Relaxed structures from a DFT study of gaseous SbCl3(NMe3); name: trichloro(trimethylamine)antimony

They can include metastable forms and fragments. An ion may have rearranged or come apart. Learned potentials proposed many of the starting structures.

The neutral form of SbCl3(NMe3) (3 C, 3 Cl, 9 H, 1 N and 1 Sb atoms, singlet), relaxed in ωB97X-D3(BJ):
17
pbc="F F F"
Sb -0.783 0.002 -2.12
Cl 1.386 -0.787 -2.498
Cl -1.442 -0.451 -4.36
Cl -1.75 -1.979 -1.34
C -1.141 0.474 1.087
N 0.068 0.142 0.332
C 0.985 1.282 0.298
C 0.723 -1.047 0.88
H -0.905 0.747 2.133
H -1.823 -0.388 1.087
H -1.652 1.327 0.613
H 1.296 1.585 1.315
H 0.489 2.141 -0.183
H 1.876 1.019 -0.288
H 0.027 -1.895 0.85
H 1.6 -1.295 0.268
H 1.045 -0.878 1.925

The cation of SbCl3(NMe3) (3 C, 3 Cl, 9 H, 1 N and 1 Sb atoms, charge +1, doublet), relaxed in ωB97X-D3(BJ):
17
pbc="F F F"
Sb 2.878 -0.552 2.117
Cl 3.102 0.234 -0.066
Cl 1.419 -2.285 1.567
Cl 1.203 0.958 2.708
C -0.411 1.548 -0.472
N -0.667 0.128 -0.49
C -0.073 -0.7 -1.513
C -1.509 -0.467 0.52
H -0.954 2.025 0.351
H 0.676 1.701 -0.349
H -0.711 1.976 -1.443
H -0.878 -1.226 -2.055
H 0.524 -0.09 -2.2
H 0.563 -1.456 -1.022
H -1.065 -0.26 1.508
H -1.595 -1.547 0.36
H -2.502 0.015 0.481

The anion of SbCl3(NMe3) (3 C, 3 Cl, 9 H, 1 N and 1 Sb atoms, charge -1, doublet), relaxed in ωB97X-D3(BJ):
17
pbc="F F F"
Sb -0.649 -0.503 -2.27
Cl 1.362 0.909 -3.112
Cl -1.322 -1.208 -4.496
Cl -2.42 -2.015 -1.032
C -1.078 0.638 1.042
N 0.127 0.138 0.399
C 1.197 1.121 0.408
C 0.55 -1.134 0.964
H -0.911 0.866 2.118
H -1.879 -0.11 0.946
H -1.407 1.56 0.537
H 1.515 1.377 1.444
H 0.864 2.038 -0.101
H 2.061 0.738 -0.154
H -0.267 -1.864 0.868
H 1.419 -1.512 0.404
H 0.836 -1.04 2.036

The neutral form of SbCl2(NMe3) (3 C, 2 Cl, 9 H, 1 N and 1 Sb atoms, doublet), relaxed in ωB97X-D3(BJ):
16
pbc="F F F"
Sb 0.934 -2.253 0.308
Cl 2.047 -4.358 0.338
Cl 2.373 -1.367 -1.317
C 0.778 1.245 0.418
N -0.177 0.198 0.063
C -1.266 0.121 1.031
C -0.685 0.373 -1.295
H 0.305 2.247 0.422
H 1.608 1.242 -0.302
H 1.188 1.046 1.42
H -1.937 -0.712 0.771
H -0.856 -0.066 2.036
H -1.862 1.054 1.064
H 0.155 0.374 -2.003
H -1.353 -0.464 -1.551
H -1.25 1.32 -1.404

The cation of SbCl2(NMe3) (3 C, 2 Cl, 9 H, 1 N and 1 Sb atoms, charge +1, singlet), relaxed in ωB97X-D3(BJ):
16
pbc="F F F"
Sb 1.413 -1.579 0.595
Cl 0.053 -3.178 -0.319
Cl 2.721 -1.153 -1.235
C 0.736 1.316 0.436
N 0.006 0.053 0.133
C -1.138 -0.122 1.071
C -0.477 0.06 -1.275
H 0.054 2.171 0.316
H 1.582 1.423 -0.257
H 1.101 1.294 1.473
H -1.659 -1.06 0.84
H -0.767 -0.144 2.107
H -1.835 0.722 0.96
H 0.377 0.175 -1.953
H -0.995 -0.883 -1.488
H -1.171 0.903 -1.405

The anion of SbCl2(NMe3) (3 C, 2 Cl, 9 H, 1 N and 1 Sb atoms, charge -1, singlet), relaxed in ωB97X-D3(BJ):
16
pbc="F F F"
Sb 1.293 -2.021 0.775
Cl 2.873 -3.9 1.221
Cl 2.646 -1.14 -1.077
C 0.533 1.408 0.203
N -0.253 0.201 0.017
C -1.35 0.109 0.958
C -0.691 0.036 -1.357
H -0.056 2.33 -0.007
H 1.407 1.374 -0.463
H 0.903 1.443 1.239
H -1.864 -0.856 0.828
H -0.953 0.148 1.985
H -2.093 0.929 0.832
H 0.19 0.011 -2.015
H -1.212 -0.928 -1.459
H -1.372 0.856 -1.681
